Computed values

transition-state theory on r2SCAN+rVV10 (no better than guessing on published processes) gives the initial uptake of Ge2H6 with no inhibitor on bare Si(100), with buckled dimers (p(2×2)) versus amorphous Si3N4 with 4.3 NH2 and 4.3 NH per nm² (precursor at 10 Pa) (remark: this method missed its lab check on sticking probabilities; first steps on ideal surfaces, not a film's selectivity; one patch of a glass that a learned potential made; the limits are for a further step that takes 1 s or no time; the slab has a lower form; this approach missed its lab check on selectivity) a lower limit on log10 of the uptake rate on the bare Si surface normalized to that on Si3N4 at 400 °C of 5.9, a lower limit on log10 of the uptake rate on the bare Si surface normalized to that on Si3N4 at 500 °C of 5.3, a lower limit on log10 of the uptake rate on the bare Si surface normalized to that on Si3N4 at 600 °C of 3.8, an upper limit of the log10 uptake rate ratio, bare Si vs. Si3N4, at 400 °C of 11.7, an upper limit of the log10 uptake rate ratio, bare Si vs. Si3N4, at 500 °C of 10.4 and an upper limit of the log10 uptake rate ratio, bare Si vs. Si3N4, at 600 °C of 9.6.